Computed values

r2SCAN+rVV10 run on Rb₂BiCl₃F₂ in P2₁/m, No. 11 finished: static εr = 11
r2SCAN+rVV10 run on Na₂ZnTe₂ in C2/m, No. 12 finished: density = 3.43 g/cm³, E_coh per atom = 2.56 eV/atom